DFT results

Calculations on WPt$_{5}$ [P4/mmm, no. 123] with OFR2 yield a volume of 15.2 Å^3/atom.
Calculations on CuNiCl3I [P1] with DFT-PBEsol (remark: not the ground state) yield a volume of 26.3 Å^3/atom.